Compound	Method	Te-H internuclear separation (center-ligand) [Å]	Te-S internuclear separation (center-ligand) [Å]	IAO atomic charge at the Te center [e]	Bader charge of the central Te atom [e]
gaseous TeH(SH)	PBE0-D3(BJ)	1.665	2.378	0.17	0.49